First-principles data

When Mg3Y3CuSi2 (P-62m) is calculated with PBEsol, the density of states within about 0.2 eV of the Fermi level is 0.300 states/eV per atom, the shear modulus (Hill average) is 53.64 GPa, the Young's modulus (Hill average) is 129.8 GPa, the elastic constant C11 is 136.2 GPa, the elastic constant C12 is 29.36 GPa and the elastic constant C13 is 56.92 GPa.
We ran PBEsol on HfPdIn (Cmcm, no. 63) and found that its density of states within about 0.2 eV of the Fermi level is 0.582 states/eV per atom, its shear modulus (Hill average) is 45.06 GPa, its Young's modulus (Hill average) is 121.5 GPa, its Drude plasma energy (mean over directions) is 3.867 eV, its resistivity times mean free path, ρλ (mean over directions) is 14.89 10⁻¹⁶ Ω m² and its Poisson's ratio (Hill average) is 0.347.
We ran HISS on Lu2NiZnSi2 (Pmm2, no. 25) and found that its density of states within about 0.2 eV of the Fermi level is 0.388 states/eV per atom.
We ran SCAN+rVV10 on Ir4Cu3 (R3, no. 146) (remark: doubtful: the cell isn't fully relaxed) and found that its density of states within about 0.2 eV of the Fermi level is 0.899 states/eV per atom.
We ran MS2 on CrB-type YSi (Cmcm) (-4.5% uniaxial strain along [010], other dimensions held) and found that its density of states within about 0.2 eV of the Fermi level is 0.496 states/eV per atom and its mean Fermi velocity is 4.590 10⁵ m/s.
We ran WC on LaSc2NC2 (P-3m1, no. 164) and found that its density of states within about 0.2 eV of the Fermi level is 0.951 states/eV per atom.
We ran HSE06 on V4Pt (C2/m) and found that its density of states within about 0.2 eV of the Fermi level is 0.663 states/eV per atom.
In experiments on unstrained V2O3 (R-3c), the ordered moment is 1.2 μB (for V). We ran rVV10 on karelianite (vanadium sesquioxide) (+2.4% [0001] uniaxial strain) and found that its density of states within about 0.2 eV of the Fermi level is 0.617 states/eV per atom, its spin polarisation near the Fermi level is 53.33 % and its largest spin moment on one atom is 1.141 μB.